amorphous InGaZnO4, O atom (neighbours Ga at 1.85 Å (which has 4 O), Ga at 1.95 Å (5 O), Ga at 2.14 Å (6 O), In at 2.17 Å (6 O)), defect-free, quenched sample 5, 1 eV broadening, energy scale calibrated to ZnO's measured peak by r2SCAN with a full core hole (remark: not checked against measurements; a learned potential made the glass) => O K-edge absorption intensity at the top of peak 1 of 3 (as a cross section) 1.22 Mb, O K-edge absorption cross section at the 2nd of 3 peaks 0.99 Mb, O K-edge absorption cross section at the 3rd of 3 peaks 0.76 Mb